DFT results

Crystal; Space group; Functional; Mean Bader basin volume (Pb) [Å³]; Mean Bader basin volume (Sn) [Å³]; Mean Bader basin volume (Te) [Å³]
Sn3PbTe4; Pm-3m; r2SCAN+rVV10; 26.6; 26.3; 38.4